Simulation summary

compound	space group	system	method	Bader charge of the Ce atom in charge state +1 [e]	Bader charge of the Ce atom in charge state 0 [e]
monoclinic YAl$_3$N$_4$	Cm, no. 8	substitutional Ce impurity at the Y site (CeY), atomically ordered alloy	r2SCAN	1.98	1.75